First-principles data

Task: estimate the SevenNet-0 (machine-learned potential) result for In2GaAs2Sb [No. 44].
Answer: atomic volume 29.7 Å³/atom

Q: What does SevenNet-l3i5 (machine-learned potential) give for double perovskite strontium magnesium tungstate [No. 87]?
A: The atomic volume is 12.9 Å³/atom.

Q: What does MACE-MPA-0 (machine-learned potential) give for NiCo2Si6 [No. 71]?
A: The atomic volume is 13.1 Å³/atom.

Q: What does SevenNet-0 (machine-learned potential) give for PdCo5NiAgIn4 [No. 25]?
A: The atomic volume is 16.9 Å³/atom.